tetragonal V₂Si (space group I4/mcm, tetragonal)
functional: PBEsol
volume: 13 A^3/atom